Computed values

| Crystal | System | Functional | Remark | Result |
|---|---|---|---|---|
| α-cristobalite SiO2(101) with 4.9 single silanols per nm² | reaction O-Zr(C5H5)(NMe2)2* + H2O → O-Zr(C5H5)(NMe2)(OH)* + HNMe2 (co-reactant's ligand exchange; following O-H* + ZrCp(NMe2)3 → O-Zr(C5H5)(NMe2)2* + HNMe2; the grafted Zr is bonded to one O of the surface), 1.63 nm² cell | HSE06-D3(BJ)//r2SCAN+rVV10 | r2SCAN+rVV10 missed its lab check on barriers; a barrierless path may exist | activation barrier (from the adsorbed state) 0.36 eV; transition-state energy (relative to the separated reactants) -0.34 eV; reverse barrier (from the adsorbed products) 0.57 eV; overall barrier (largest rise from any state to a later one, desorption included) 0.36 eV |
| otherwise H-saturated Si(001)(2×1) | reaction F* + H* → HF(g) (recombinative desorption) at the two atoms of one dimer (Ge-F and Ge-H), lateral cell area of 2.36 nm² | RPBE//r2SCAN+rVV10 | r2SCAN+rVV10 missed its lab check on barriers | activation barrier 1.68 eV; reverse barrier (from the adsorbed products) 0.43 eV; overall barrier (largest rise from any state to a later one, desorption included) 1.68 eV |
| otherwise Cl-covered Si(001)-2×1 | reaction GeH4(g) → GeH3* + H* (dissociative adsorption) at the two atoms of one dimer (bare Si and bare Si), 2.36 nm² cell | rev-vdW-DF2//r2SCAN+rVV10 | r2SCAN+rVV10 missed its lab check on barriers | activation barrier (from the adsorbed state) 0.30 eV; transition-state energy (relative to the separated reactants) -0.28 eV; reverse barrier 2.04 eV |
| amorphous Si$_{3}$N$_{4}$ with 4.3 NH$_{2}$ and 4.3 NH per 100 Å² of surface | reaction C7H5O2* + H* → PhCOOH at a full inhibitor layer of benzoic acid (bound by PhCOOH + NH2* → C7H5O2* + NH3; 4.3 per nm²), slab cell with a surface area of 1.16 nm² | ωB97M-V//r2SCAN+rVV10 | r2SCAN+rVV10 missed its lab check on layers' densities and losses; its edge-sharing tetrahedra may be unusually reactive; one patch of a glass that a learned potential made; the saddle may be that of another motion; the slab has a lower form | activation barrier 2.63 eV |